At the r²SCAN on HSE06 geometries level, a Hf_Si center in beta-silicon nitride [P63/m] (charge -1, spin 1/2, about Cs symmetry, nucleus: N with 2 Si at 1.65 to 1.68 Å and 1 Hf at 2.00 Å, 2.0 Å from the atom with the most spin, mean of 2 alike) (remark: in a test radical the isotropic part was over 25% off the all-electron value) shows an isotropic hyperfine parameter A_iso of ¹⁴N of 8.64 MHz and a dipolar hyperfine coupling T of ¹⁴N (A∥ = A_iso + 2T) of 1.24 MHz.